Computed values

| compound | case | method | remark | result |
|---|---|---|---|---|
| Al atom adsorbed on Al-terminated C15-Al2Sc(111) | unreconstructed surface, lowest-energy termination | RPBE | not checked against measurements | E_f,eff (300 °C, stoichiometric bulk reference) 0.80 eV |
| low-density a-InGaZnO4 model with ρ = 5.24 g·cm⁻³ | O atom (bonded to 1 In and 3 Zn; 2.90 Å from the defect) at an O vacancy holding one H (charge -1; as H on metal; the missing O was bonded to 1 In, 1 Ga and 1 Zn; nearest metals Ga at 1.7 Å, Zn at 1.9 Å, Zn at 2.9 Å, In at 3.2 Å and In at 3.6 Å) | HSE06 on r2SCAN geometries | such values missed their lab check; a learned potential made the glass; it may ionize in a larger cell; metals trap two of the electrons, and in HSE06 such forms are almost never as stable as charge +1 | ¹⁷O quadrupolar coupling constant C_Q 2.81 MHz |
| clean W(110) | (cyclopentadienyl)tris(dimethylamido)hafnium adsorbed on a full inhibitor layer of methanethiol (bound by MeSH → CH3S* + ½ H2; 8.1 per nm²), less one molecule per cell,, slab cell with a surface area of 1.48 nm² | optB88-vdW//r2SCAN+rVV10 | not checked against measurements; the reference layer relaxed to a lower form | energy of molecular adsorption, with negative values meaning bound -0.87 eV |
| bare Ru(0001) | Cl atom (bonded to Al, and to Ru of the surface; one of 2 alike) of intact adsorbed AlCl3, coverage 0.99 per nm² | r2SCAN+rVV10 | at best metastable, as a reacted form is lower | Cl-Al bond distance 2.28 angstrom; adsorbate–surface Cl–Ru bond length 2.46 angstrom; Δz above the uppermost heavy atom of the adsorbate-free surface 2.5 angstrom |